DFT results

formula & symmetry & theory & remark & result \\
\hline
Cu$_2$CoGeSe$_4$ & I$\bar{4}$2m, No. 121 & r²SCAN shifted to the HSE06 gap & - & calculated absorption onset relative to the band gap 0.18 eV; direct optical absorption onset E$_{onset}$ at 10 μm⁻¹ 1.66 eV; optical absorption coefficient for vertical transitions at a wavelength of 589 nm 36 per μm; η$_{max}$ of an ideal 0.5 μm thick solar cell (direct transitions only) 28.1 % \\
BaAu$_2$SiSe$_3$S & P1, No. 1 & r²SCAN+rVV10 shifted to the HSE06 gap & - & calculated absorption onset relative to the band gap 1.13 eV; direct optical absorption onset E$_{onset}$ at 10 μm⁻¹ 3.11 eV; optical absorption coefficient for vertical transitions at a wavelength of 589 nm 0.46 per μm; η$_{max}$ of an ideal 0.5 μm thick solar cell (direct transitions only) 10.9 % \\
KTb$_2$CuS$_4$ & Cmcm, No. 63 & r²SCAN shifted to the HSE06 gap & 4f levels left out & calculated absorption onset relative to the band gap 0.38 eV; direct optical absorption onset E$_{onset}$ at 10 μm⁻¹ 3.69 eV; optical absorption coefficient for vertical transitions at a wavelength of 589 nm 0.018 per μm; η$_{max}$ of an ideal 0.5 μm thick solar cell (direct transitions only) 10.4 % \\
weissbergite (TlSbS$_2$) & P$\bar{1}$, No. 2 & r²SCAN+rVV10 shifted to the HSE06 gap & - & calculated absorption onset relative to the band gap 0.21 eV; direct optical absorption onset E$_{onset}$ at 10 μm⁻¹ 2.47 eV; optical absorption coefficient for vertical transitions at a wavelength of 589 nm 1.2 per μm; η$_{max}$ of an ideal 0.5 μm thick solar cell (direct transitions only) 19.6 % \\
BaTeSe & C2, No. 5 & r²SCAN+rVV10 shifted to the HSE06 gap & - & calculated absorption onset relative to the band gap 0.28 eV; direct optical absorption onset E$_{onset}$ at 10 μm⁻¹ 1.67 eV; η$_{max}$ of an ideal 0.5 μm thick solar cell (direct transitions only) 26.6 % \\
Pb$_2$FePaO$_8$ & Cmmm, No. 65 & r²SCAN shifted to the HSE06 gap & - & calculated absorption onset relative to the band gap 0.52 eV; direct optical absorption onset E$_{onset}$ at 10 μm⁻¹ 3.10 eV; optical absorption coefficient for vertical transitions at a wavelength of 589 nm 0.00 per μm; η$_{max}$ of an ideal 0.5 μm thick solar cell (direct transitions only) 7.5 % \\
SnTe & Pnma, No. 62 & r²SCAN+rVV10 shifted to the HSE06 gap & - & calculated absorption onset relative to the band gap 0.69 eV; direct optical absorption onset E$_{onset}$ at 10 μm⁻¹ 1.49 eV; optical absorption coefficient for vertical transitions at a wavelength of 589 nm 49 per μm; η$_{max}$ of an ideal 0.5 μm thick solar cell (direct transitions only) 8.0 % \\
La$_4$CrOS$_6$ & Cm, No. 8 & r²SCAN shifted to the HSE06 gap & - & calculated absorption onset relative to the band gap 0.28 eV; direct optical absorption onset E$_{onset}$ at 10 μm⁻¹ 3.59 eV; optical absorption coefficient for vertical transitions at a wavelength of 589 nm 0.00 per μm; η$_{max}$ of an ideal 0.5 μm thick solar cell (direct transitions only) 7.5 % \\
Li$_2$PbCeSe$_4$ & P2/m, No. 10 & r²SCAN shifted to the HSE06 gap & - & calculated absorption onset relative to the band gap 0.30 eV; direct optical absorption onset E$_{onset}$ at 10 μm⁻¹ 1.62 eV; optical absorption coefficient for vertical transitions at a wavelength of 589 nm 12 per μm; η$_{max}$ of an ideal 0.5 μm thick solar cell (direct transitions only) 23.3 % \\
C$_{11}$H$_{16}$Cu$_3$N$_6$OS$_3$ & P$\bar{1}$, No. 2 & r²SCAN+rVV10 shifted to the HSE06 gap & - & calculated absorption onset relative to the band gap 0.02 eV; direct optical absorption onset E$_{onset}$ at 10 μm⁻¹ 2.90 eV; optical absorption coefficient for vertical transitions at a wavelength of 589 nm 0.00 per μm; η$_{max}$ of an ideal 0.5 μm thick solar cell (direct transitions only) 10.7 % \\
Rb3Ac2US6 & C2/m & r²SCAN+rVV10 shifted to the HSE06 gap & - & calculated absorption onset relative to the band gap 0.03 eV; direct optical absorption onset E$_{onset}$ at 10 μm⁻¹ 4.34 eV; optical absorption coefficient for vertical transitions at a wavelength of 589 nm 3.5 per μm; η$_{max}$ of an ideal 0.5 μm thick solar cell (direct transitions only) 30.1 % \\
Ag$_5$Al$_2$F$_{12}$ & C2/m, No. 12 & r²SCAN shifted to the HSE06 gap & - & calculated absorption onset relative to the band gap 0.05 eV; direct optical absorption onset E$_{onset}$ at 10 μm⁻¹ 2.07 eV; η$_{max}$ of an ideal 0.5 μm thick solar cell (direct transitions only) 19.3 % \\
TlS$_2$O$_6$F$_2$ & P$\bar{3}$, No. 147 & r²SCAN+rVV10 shifted to the HSE06 gap & - & calculated absorption onset relative to the band gap 0.03 eV; direct optical absorption onset E$_{onset}$ at 10 μm⁻¹ 2.77 eV; optical absorption coefficient for vertical transitions at a wavelength of 589 nm 0.00 per μm; η$_{max}$ of an ideal 0.5 μm thick solar cell (direct transitions only) 6.8 % \\
CaCeBr$_6$ & C2/m, No. 12 & r²SCAN+rVV10 shifted to the HSE06 gap & - & calculated absorption onset relative to the band gap 0.20 eV; direct optical absorption onset E$_{onset}$ at 10 μm⁻¹ 2.65 eV; optical absorption coefficient for vertical transitions at a wavelength of 589 nm 0.00 per μm; η$_{max}$ of an ideal 0.5 μm thick solar cell (direct transitions only) 11.3 % \\
LiAg$_2$NbSe$_4$ & P$\bar{4}$2m, No. 111 & r²SCAN+rVV10 shifted to the HSE06 gap & - & calculated absorption onset relative to the band gap 0.62 eV; direct optical absorption onset E$_{onset}$ at 10 μm⁻¹ 3.12 eV; optical absorption coefficient for vertical transitions at a wavelength of 589 nm 0.00 per μm; η$_{max}$ of an ideal 0.5 μm thick solar cell (direct transitions only) 8.9 % \\
CdIn4P4S & R3m & r²SCAN+rVV10 shifted to the HSE06 gap & - & calculated absorption onset relative to the band gap 0.12 eV; direct optical absorption onset E$_{onset}$ at 10 μm⁻¹ 2.76 eV; optical absorption coefficient for vertical transitions at a wavelength of 589 nm 4.7 per μm; η$_{max}$ of an ideal 0.5 μm thick solar cell (direct transitions only) 29.1 % \\